Computed values

With r2SCAN, we obtain for PmTiSbO6 (P312) (remark: 4f moments left out) a magnetic moment per atom of 0.00 μB per atom.